First-principles data

According to optPBE-vdW, a Si-on-S substitution (Si_S) (site 1 of 3) in 6H-zinc monosulfide (1 in 24) (remark: doubtful: the moment doesn't fit the electron count, so bands are partly filled on this k-mesh) has a net μ_spin per cell of 0.624 μ_B and a highest spin magnetic moment among all atomic sites of 0.119 μ_B.

At the r2SCAN+rVV10 level, a 2D sheet of monoclinic Sn₂Ge₂S₃Se₅ (space group Pm) (1 layer) shows a ΔHf of -0.3 eV/atom.

At the r2SCAN+SOC level, trigonal Rb₂KAt₃ (space group P-3m1) shows a computed E_gap of 2.7 eV.

According to r²SCAN, rhombohedral PdRhSe₃ (space group R-3) has a cell volume per atom of 20 Å³ per atom.

According to PBEsol, a Sn-on-Si substitution (Sn_Si) in monoclinic Ba₂SiSe₄ (space group P2₁/m) (1 in 4) has a substitution energy E_sub of 0.9 eV.

According to PET-OMAD-S (machine-learned potential), the (11-20) surface of LaSeF (space group P63/mmc) (4.2 Å film) has a surface energy σ of 0.2 J/m².

According to WC, the (100) surface of Fe4ZnGa (space group C2/m) (14.0 Å film) has a D(E) averaged from about 0.2 eV below to about 0.2 eV above EF of 0.612 states/eV per atom, a spin polarization near the Fermi level of -18.35 % and a highest spin magnetic moment among all atomic sites of 2.744 μ_B.

According to HSE06, a N-on-S substitution (N_S) in tetragonal TlCuS (space group P4/nmm) (1 in 8) (remark: doubtful: it includes the strain energy of another functional's geometry) has a substitution energy E_sub of 4.0 eV.

According to PBEsol, tetragonal Cu₈Sb (space group I4/mmm) has a minimum optical phonon frequency ω_min at the Γ point (imaginary modes negative) of 104.3 cm⁻¹.

At the HSE06 level, the (11-20) surface of Na2CdSTe (space group P3m1) (11.4 Å film) shows an ionization energy of 5.2 eV.

At the PBEsol+DMFT level, the (111) surface of Cr (space group Pm-3n) (6.8 Å film) shows a computed E_gap of 0.0 eV. As measured, bulk Cr (bcc, Im-3m) has a band gap of 0 eV (a metal, no gap).

At the mBEEF level, W substituting for Mo (11-fold site) in Mo3Al8 (space group C2/m) (1 in 9) (remark: doubtful: the average over energy may be far from the value at the Fermi level itself, and can even change the other way) shows a D(E) averaged from about 0.4 eV below to about 0.4 eV above EF of 0.164 states/eV per atom.